Task: estimate the DD-RSH-CAM result for Re on Al's site in YAl3N4 in Cm (an ordered alloy, on the 2a site with 4 N neighbours at a mean 1.96 Å).
Answer: r_min(Re–N), charge state q = 0 1.92 Å, Re dopant offset from the lattice site at q = 0 0.54 Å, r_min(Re–N), charge state q = -1 1.91 Å, Re dopant offset from the lattice site at q = -1 0.62 Å, r_min(Re–N), charge state q = -2 2.02 Å and Re dopant offset from the lattice site at q = -2 0.69 Å